Fd-3m diamond doped to a level of 2.8×10²¹/cm³ by replacing 1.56% of its C with Tl, periodic neutral impurities, r2SCAN lattice of the undoped host, spin-orbit coupling neglected by HSE06 on r²SCAN geometries (remark: not checked against measurements; the valence band edge is ill-defined) → computed mean energy of the second-lowest minority-spin impurity band in the gap above the valence band edge 1.50 eV, computed energy of the bottom of the second-lowest minority-spin in-gap impurity band above the valence-band maximum 1.32 eV, computed E_top − E_VBM of the second-lowest minority-spin impurity band in the gap 1.79 eV, filled fraction of the second-lowest in-gap impurity band (minority spin) 52 %, Tl site projection of the second-lowest impurity band in the minority-spin gap 27 %, weight of the second-lowest minority-spin in-gap impurity band on the atoms neighboring Tl 36 %